Crystal & System & Method & Remark & Outward displacement of the Al atom [Å] \\
\hline
fluorinated α-Al$_{2}$O$_{3}$(0001) with 10.2×10¹⁴ F/cm² & top Al atom (originally bonded to 3 F and 3 O) carrying 1 I (the surface has 1 F fewer), rebuilt surface geometry, in-plane cell area 1.37 nm² & r2SCAN+rVV10 & the surface has many rebuilt forms, and lower ones may exist & 0.02 \\